Calculated properties

Formula & Space group & Functional & Result \\
\hline
Bi2 Sc1 Sr1 & R-3m, No. 166 & r²SCAN+rVV10 & Sr-site V$_{zz}$ -0.45 ×10²¹ V/m²; (V$_{xx}$ − V$_{yy}$)/V$_{zz}$ at the Sr site 0.00; magnitude of the Sr quadrupole coupling constant 3.35 MHz; highest-frequency Sr NQR line 0.559 MHz; Sc-site V$_{zz}$ 0.20 ×10²¹ V/m²; (V$_{xx}$ − V$_{yy}$)/V$_{zz}$ at the Sc site 0.00 \\
CoTaTe2 & P3m1 & r²SCAN+rVV10 & incompressibility 51 GPa \\
Mg3Mn2Si4O14 & C2/c & HSE06 & maximum absolute site-projected moment within Mn spheres 3.31 Bohr magnetons \\
Ca3 N3 Os1 & Cmcm, No. 63 & r2SCAN & volume 15.6 Å³/atom \\
Fe2IrZn & P4/mmm & r2SCAN & absorption cross section per unit volume of a small sphere in water from 400 to 700 nm 14 μm²/μm³; absorption cross section per unit volume of a small sphere in water from 700 to 1350 nm 3.8 μm²/μm³ \\
Ti4N3S & P63/mmc & r2SCAN & occupation n_3d per Ti atom 2.6; occupied Ti 3d band centre relative to E$_{F}$ -3.68 eV; occupation n_2p per N atom 4.2; occupied N 2p band centre relative to E$_{F}$ -5.61 eV; occupation n_3p per S atom 4.6; occupied S 3p band centre relative to E$_{F}$ -5.70 eV \\
Cr1 Li1 S2 & P-3m1, No. 164 & r2SCAN & average net Bader charge per Li atom 0.90 e; average net Bader charge per Cr atom 1.41 e; average net Bader charge per S atom -1.15 e \\
Cd1 F1 P1 Sr1 & P4/nmm, No. 129 & r²SCAN shifted to the HSE06 gap & real part of the refractive index at 589 nm with the electric field perpendicular to c 3.17; real part of the refractive index for E ∥ c at 589 nm 2.77 \\